Calculated properties

[r²SCAN+rVV10] B2 LiTl(110) deposited on cubic InP(110): minimum distance across the interface d_min = 2.52 Å, interface dipole potential = -0.98 eV
[r²SCAN+rVV10] P63/mmc Tc(0001) on R-3m AgScO2(01-12): minimum distance across the interface d_min = 2.09 Å, interface dipole potential = 1.16 eV
[r²SCAN+rVV10] rutile-type RuO2(100) deposited on orthorhombic FeP2(010): minimum distance across the interface d_min = 1.56 Å, interface dipole potential = 0.67 eV
[r²SCAN+rVV10] face-centered cubic Pt(110) deposited on monoclinic VS4(11-1): minimum distance across the interface d_min = 2.19 Å, interface dipole potential = 0.68 eV
[r²SCAN+rVV10] cubic ScPt3(111) deposited on hexagonal MoTe2(0001): minimum distance across the interface d_min = 2.72 Å, interface dipole potential = 0.64 eV
[r²SCAN+rVV10] P42/mnm TaO2(110) on R-3m KSmS2(0001): minimum distance across the interface d_min = 2.61 Å, interface dipole potential = 2.22 eV
[r²SCAN+rVV10] cubic MgAg(110) deposited on orthorhombic perovskite BaTiO3(010): minimum distance across the interface d_min = 1.97 Å, interface dipole potential = 0.58 eV
[r²SCAN+rVV10] P-6m2 WC(10-10) on Pnma Sb2Se3(100): minimum distance across the interface d_min = 2.00 Å, interface dipole potential = 0.47 eV
[r²SCAN+rVV10] Pm-3m YZn(100) on Fm-3m LiH(100): minimum distance across the interface d_min = 1.81 Å, interface dipole potential = 1.53 eV
[r²SCAN+rVV10] tetragonal Nb3B2(100) deposited on rhombohedral BaNiF6(11-20): minimum distance across the interface d_min = 1.93 Å, interface dipole potential = -3.15 eV
[r²SCAN+rVV10] cubic La(110) deposited on orthorhombic inverse perovskite Sr3SiO(100): minimum distance across the interface d_min = 3.10 Å, interface dipole potential = 0.96 eV
[r²SCAN+rVV10] rhombohedral Bi(01-12) deposited on enargite-type Cu3PSe4(110): minimum distance across the interface d_min = 2.81 Å, interface dipole potential = -0.43 eV
[r²SCAN+rVV10] cubic YB6(110) deposited on cubic AgCl(100): minimum distance across the interface d_min = 2.22 Å, interface dipole potential = -1.17 eV
[r²SCAN+rVV10] hexagonal Be(10-11) deposited on monoclinic CuNbO3(110): minimum distance across the interface d_min = 1.56 Å, interface dipole potential = 0.28 eV
[r²SCAN+rVV10] body-centered cubic Nb(100) deposited on rhombohedral CaPtF6(11-20): minimum distance across the interface d_min = 1.98 Å, interface dipole potential = -2.84 eV
[r²SCAN+rVV10] hexagonal close-packed Lu(0001) deposited on monoclinic BiSe2(100): minimum distance across the interface d_min = 2.57 Å, interface dipole potential = -1.26 eV
[r²SCAN+rVV10] tetragonal FePd(001) deposited on orthorhombic perovskite BaTiO3(010): minimum distance across the interface d_min = 1.98 Å, interface dipole potential = 0.83 eV
[r²SCAN+rVV10] hexagonal La(0001) deposited on cubic BAs(110): minimum distance across the interface d_min = 2.49 Å, interface dipole potential = -1.75 eV
[r²SCAN+rVV10] trigonal Ni2In3(01-11) deposited on tetragonal Ba2OTe(001): minimum distance across the interface d_min = 2.86 Å, interface dipole potential = 1.70 eV
[r²SCAN+rVV10] face-centered cubic Pt(100) deposited on trigonal Nd2O2S(01-11): minimum distance across the interface d_min = 2.10 Å, interface dipole potential = 2.00 eV
[r²SCAN+rVV10] cubic PdCu3(111) deposited on hexagonal AcBr3(10-10): minimum distance across the interface d_min = 2.43 Å, interface dipole potential = 0.34 eV
[r²SCAN+rVV10] monoclinic Sr2Ru3O10(110) deposited on rhombohedral RbNdS2(10-14): minimum distance across the interface d_min = 2.30 Å, interface dipole potential = 0.75 eV
[r²SCAN+rVV10] NaCl-type TbAs(100) deposited on zinc-blende BN(100): minimum distance across the interface d_min = 2.17 Å, interface dipole potential = -0.61 eV
[r²SCAN+rVV10] full-Heusler Co2FeGa(100) deposited on cubic PbTiO3(100): minimum distance across the interface d_min = 1.88 Å, interface dipole potential = 0.23 eV
[r²SCAN+rVV10] tetragonal NbP(103) deposited on thortveitite-type In2Si2O7(110): minimum distance across the interface d_min = 2.17 Å, interface dipole potential = 0.21 eV
[r²SCAN+rVV10] face-centered cubic Ac(110) deposited on orthorhombic perovskite YScO3(001): minimum distance across the interface d_min = 2.45 Å, interface dipole potential = 0.18 eV
[r²SCAN+rVV10] B2 NdHg(100) deposited on mullite-type Bi2Al4O9(010): minimum distance across the interface d_min = 2.21 Å, interface dipole potential = 0.57 eV
[r²SCAN+rVV10] trigonal TiSe2(0001) deposited on cuprite Cu2O(111): minimum distance across the interface d_min = 2.37 Å, interface dipole potential = 0.52 eV
[r²SCAN+rVV10] L12 ThRh3(111) deposited on cubic Mg2Ge(111): minimum distance across the interface d_min = 2.50 Å, interface dipole potential = 1.08 eV
[r²SCAN+rVV10] Pm-3m PdCu3(100) on Ia-3 Pr2O3(100): minimum distance across the interface d_min = 1.86 Å, interface dipole potential = 0.91 eV
[r²SCAN+rVV10] tetragonal TiAlN2(001) [rock salt (100)] deposited on monoclinic LuTaO4(010): minimum distance across the interface d_min = 1.96 Å, interface dipole potential = -2.50 eV
[r²SCAN+rVV10] P-62m TaN(10-10) on Fd-3m ZnAl2O4(111): minimum distance across the interface d_min = 1.90 Å